Calculated properties

Li4GaF7 (F-43m) was studied in r²SCAN, where its nearest neighbours (Li–F) equals 1.76 Å and its nearest neighbours (Ga–F) equals 1.91 Å.

Na2LiTiCl6 (P1) was studied in r2SCAN+U, where its nearest neighbours (Ti–Cl) equals 2.42 Å, its nearest neighbours (Li–Cl) equals 2.49 Å and its nearest neighbours (Na–Cl) equals 2.73 Å.

Li2ScPuS4 (P2/m) was studied in r²SCAN, where its nearest neighbours (Sc–S) equals 2.60 Å, its nearest neighbours (Li–S) equals 2.65 Å and its nearest neighbours (Pu–S) equals 2.75 Å.

Within r²SCAN, RbAgMoO4 (P2_1/m) is found to have a nearest neighbours (Mo–O) of 1.77 Å, a nearest neighbours (Ag–O) of 2.25 Å and a nearest neighbours (Rb–O) of 2.87 Å.